Calculated properties

Sr2ZrRuO6 (space group I4/m), +1.6% uniaxial strain along [001] by PBE => density of electronic states g(E) within roughly 0.2 eV on either side of the Fermi level 0.261 states/eV per atom, spin polarisation of the electronic states near the Fermi level -97.70 %, largest single-site spin moment (m_max) 1.335 μ_B
NbPBr (space group P-6m2), +1.5% biaxial strain in the (0001) plane, other dimensions held by PBE+D3(BJ) (remark: doubtful) => density of electronic states g(E) within roughly 0.2 eV on either side of the Fermi level 0.429 states/eV per atom
RuPtS4 (space group Cmmm) by LAK => density of electronic states g(E) within roughly 0.2 eV on either side of the Fermi level 0.797 states/eV per atom
WHfO4 (space group Cmmm) by r2SCAN => density of electronic states g(E) within roughly 0.2 eV on either side of the Fermi level 0.757 states/eV per atom
NaGa4 (space group I4/mmm), +1% uniaxial strain along [001] by AM05 => density of electronic states g(E) within roughly 0.2 eV on either side of the Fermi level 0.200 states/eV per atom, energy difference ΔE with respect to the unstrained lattice 0.852 meV per atom, longitudinal stress in uniaxial tension (+) or compression (−) 1.085 GPa
rock-salt ZrC (space group Fm-3m) by PBEsol => density of electronic states g(E) within roughly 0.2 eV on either side of the Fermi level 0.153 states/eV per atom, mean Fermi velocity ⟨v_F⟩ 5.573 10⁵ m/s, Voigt–Reuss–Hill shear modulus 169.8 GPa, Hill Young's modulus E_H 411.0 GPa, C11 498.2 GPa, C12 105.9 GPa; vs experimental value: shear modulus = 170 GPa (single crystal), Young's modulus = 407 GPa (cubic, 293 K, polycrystal average from single-crystal data), C11 = 472 GPa (single crystal, 298 K, carbon-deficient, ZrC0.89 to ZrC0.94), C12 = 100 GPa (rock salt (B1))
TaNbCN (space group Pmm2), +2.4% biaxial strain in the (010) plane, other dimensions held by PBE => density of electronic states g(E) within roughly 0.2 eV on either side of the Fermi level 0.595 states/eV per atom, mean Fermi velocity ⟨v_F⟩ 3.404 10⁵ m/s, energy difference ΔE with respect to the unstrained lattice 29.16 meV per atom, mean in-plane normal stress in the tension-positive convention 16.32 GPa
CoAuNi2Si4 (space group Pm) by WC => density of electronic states g(E) within roughly 0.2 eV on either side of the Fermi level 0.293 states/eV per atom
RuZr3Ni2Si3 (space group P3m1) by r²SCAN+rVV10 (remark: doubtful) => density of electronic states g(E) within roughly 0.2 eV on either side of the Fermi level 0.187 states/eV per atom
Ta3NbC4 (space group R-3m) by PBE => density of electronic states g(E) within roughly 0.2 eV on either side of the Fermi level 0.333 states/eV per atom
Mn2Co2N (space group P4/mmm) by r2SCAN => density of electronic states g(E) within roughly 0.2 eV on either side of the Fermi level 0.624 states/eV per atom, spin polarisation of the electronic states near the Fermi level -10.16 %, largest single-site spin moment (m_max) 3.114 μ_B
yttrium hexaboride (YB6) (space group Pm-3m) by r2SCAN => density of electronic states g(E) within roughly 0.2 eV on either side of the Fermi level 0.117 states/eV per atom, Hill Young's modulus E_H 228.1 GPa, C11 480.7 GPa, C12 28.67 GPa; vs experimental value: Young's modulus = 383 GPa
GaAl2 (space group Cmcm) by PBE => density of electronic states g(E) within roughly 0.2 eV on either side of the Fermi level 0.411 states/eV per atom
TlGaPAs (space group P3m1), -1% uniaxial strain along [0001] by PBE (remark: doubtful) => density of electronic states g(E) within roughly 0.2 eV on either side of the Fermi level 0.040 states/eV per atom
bcc elemental iron by r2SCAN => density of electronic states g(E) within roughly 0.2 eV on either side of the Fermi level 0.737 states/eV per atom, mean Fermi velocity ⟨v_F⟩ 4.500 10⁵ m/s, spin polarisation of the electronic states near the Fermi level -66.69 %, Voigt–Reuss–Hill shear modulus 69.45 GPa, Hill Young's modulus E_H 184.9 GPa, C11 232.6 GPa; vs experimental value: shear modulus = 82 GPa (α, 293 K), Young's modulus = 211.4 GPa (293 K, soft iron), C11 = 231.4 GPa (bcc, single crystal, 298 K)
yttrium nickel borocarbide (YNi2B2C) (space group I4/mmm), +2% biaxial strain in the (001) plane by vdW-DF-cx => density of electronic states g(E) within roughly 0.2 eV on either side of the Fermi level 0.426 states/eV per atom, energy difference ΔE with respect to the unstrained lattice 7.370 meV per atom, mean in-plane normal stress in the tension-positive convention 4.863 GPa